compound, case, method, remark, activation energy from the adsorbed reactant [eV]
reaction tmm* → CH2C(CH)CH2* + H* on Ru(10-11), tmm: trimethylenemethane, rev-vdW-DF2, this method missed its lab check, 0.47
dissociation of adsorbed CH₃CH into adsorbed CH₃C and H on Ir(111), -, rev-vdW-DF2, this method missed its lab check; the saddle is mainly another motion than the bond's breaking, 0.02
elementary step cyclo[CH₂CH₂CH₂CH₂CH₂CH]* → cyclo[CH₂CH₂CH₂CH₂CHCH]* + H* on the Mo(111) surface, -, RPBE//rev-vdW-DF2, -, 0.54
reaction Ru(dmbd)(CO)* → Ru(CO)* + dmbd* on Al-terminated RuAl(100), "dmbd: 2,3-dimethylbutadiene", RPBE//rev-vdW-DF2, "a much lower path may exist; only an estimate, as no saddle converged", 1.65
bond scission of adsorbed SiBr₂CH₃ that gives CH₃* and SiBr₂* on Si-terminated MoSi₂(112) with the tetragonal crystal structure, -, RPBE//rev-vdW-DF2, -, 1.89
CC(CF₃)O* → CF₃CO* + C* on Rh(111), -, optB88-vdW//rev-vdW-DF2, the same calculation in rev-vdW-DF2 missed its lab check, 0.71
dissociation of adsorbed CH₂OH into adsorbed CHOH and H on Cu(111), -, RPBE//rev-vdW-DF2, -, 0.82
SiH₂I₂* → SiH₂I* + I* on Si-terminated CoSi₂(111) with 16.1 Si/nm² preadsorbed, A = 1.12 nm², RPBE//rev-vdW-DF2, "the reactant is unbound in this method, so this means little", 0.52
reaction Ti(C6H6)* → Ti* + C6H6* on Si-terminated C49-TiSi2(021) (axes a < c < b), -, optB88-vdW//rev-vdW-DF2, "the same calculation in rev-vdW-DF2 missed its lab check; only an estimate, as no saddle converged", 2.03
the reaction SiClI* → SiCl* + I* on Ru/Si-terminated CsCl-type RuSi(110), -, rev-vdW-DF2, this method missed its lab check, 0.05
reaction Mo((CH3)3CNH)((CH3)3CN)(NH2)* → Mo((CH3)3CNH2)((CH3)3CN)(NH)* on Mo/N-terminated β-Mo2N(001), -, rev-vdW-DF2, this method missed its lab check; the program warned about an electronic state, 1.50
reaction Cu(cyclo[CH2CH2CHCHCH2CHCHCH])* → Cu* + cyclo[CH2CH2CHCHCH2CHCHCH]* on Al-terminated θ-CuAl2(001), -, optB88-vdW//rev-vdW-DF2, the same calculation in rev-vdW-DF2 missed its lab check; the saddle has no imaginary mode on a rigid slab; the surface itself rearranges, 0.43